Calculated properties

At the DFT-r2SCAN level, a C dangling bond (backed by three Si, a C adatom over a second-layer C) near the interface of SiO2 on the polar faces of 4H-SiC (0.5 Å into the amorphous SiO2 from interface 1, the Si face, (0001), of 4H-SiC against SiO2, total charge 0, reaction: among the atoms of C• + H2O, a step that breaks Si-C and O-H and forms C-H) (remark: one path at one site in one model; a more direct path may be much lower; not checked against measurements) shows a relative energy of the transition state (zero: separated neutral dangling bond and H₂O gas molecule) of -0.05 eV.